Calculated properties

| Formula | Case | Method | Remark | ¹¹⁵In quadrupolar coupling constant C_Q [MHz] |
|---|---|---|---|---|
| InGaZnO4 with an amorphous structure | In atom (bonded to 6 O; 2.54 Å from the defect) at interstitial H (charge +1; as a hydroxyl; nearest metals In at 2.5 Å, In at 2.7 Å, Ga at 2.7 Å, Ga at 2.9 Å and In at 3.1 Å) | HSE06 on r²SCAN geometries | such values missed their lab check, which had only other elements; a learned potential made the glass | 115 |